Computed values

Task: estimate the CCSD(T)//ωB97X-D3(BJ) result for the gas-phase protolysis Ga(CH3)2F + HF → Ga(CH3)F2 + CH4 (remark: the same calculation in ωB97M-V missed its lab check on activation energies; its basis overbinds saddles with such heavy atoms, so the barrier is probably too low).
Answer: activation enthalpy ΔH‡ at 298 K for the singlet pathway from isolated reactants 33.9 kJ mol⁻¹